Calculated properties

Within HSE06, K$_{2}$TlInSb$_{2}$ (potassium thallium indium antimonide) [Cm, monoclinic] is found to have a calculated smallest direct gap of 0.670 eV, a Voigt–Reuss–Hill shear modulus of 8.42 GPa, a polycrystalline Young's modulus (Hill) of 22.03 GPa, an isotropic Poisson ratio (VRH) of 0.308, a longitudinal wave velocity of the polycrystalline aggregate of 2.535 km/s and a polycrystalline transverse sound velocity of 1.335 km/s.
Within HSE06+D3(BJ), HfS$_{8}$Se$_{2}$Sn$_{4}$ [C2/m, monoclinic] is found to have a calculated smallest direct gap of 1.816 eV.
Within r²SCAN, C$_{16}$H$_{4}$Cl$_{4}$N$_{4}$ [P$\bar{1}$, triclinic] is found to have a calculated smallest direct gap of 1.810 eV.
Within TASK, Cd2Zn4S5Te [P3] (-3% biaxial strain in the (0001) plane) is found to have a calculated smallest direct gap of 2.993 eV.
As$_{2}$Ga$_{5}$P$_{3}$ [I$\bar{4}$m2, tetragonal] was studied in r2SCAN-L, where its calculated smallest direct gap equals 1.473 eV. Measurements on GaP0.6As0.4 (alloy, F-43m) find a smallest direct gap of 2.16 eV (polycrystal, 1e+17 carriers per cm³, 300 K, electroreflectance).
S$_{3}$TeZn$_{4}$ [R3m, rhombohedral] was studied in WC, where its calculated smallest direct gap equals 0.287 eV.
Within r²SCAN, Cd$_{3}$Mg$_{3}$S$_{4}$Se$_{2}$ [P3m1, trigonal] (-1.5% isotropic strain within the (0001) plane) is found to have a calculated smallest direct gap of 1.806 eV.
AsGa$_{5}$P$_{2}$Sb$_{2}$ [I$\bar{4}$m2, tetragonal] (-3% isotropic strain within the (001) plane) was studied in HSE06, where its calculated smallest direct gap equals 1.092 eV.
C2H4P4 [Cc] was studied in HSEsol, where its calculated smallest direct gap equals 3.051 eV and its directionally averaged hole effective mass (harmonic mean) equals 1.315 m0.
Br$_{4}$C$_{6}$O$_{6}$Ru$_{2}$ [C2/m, monoclinic] (sheared by +3.6% between the [100] and [010] axes) was studied in HSE06+D3, where its calculated smallest direct gap equals 3.584 eV, its elastic strain energy equals 0.360 meV atom⁻¹ and its shearing stress equals 0.158 GPa.
Si2H7NS [Cc] (+1.5% equibiaxial strain in (001)) was studied in LDA, where its calculated smallest direct gap equals 2.850 eV.
Within PBEsol, BaBi$_{2}$MgOSr$_{2}$ [I4mm, tetragonal] (remark: doubtful: the gap is so narrow that the bands may be crossed or inverted) is found to have a calculated smallest direct gap of 0.113 eV.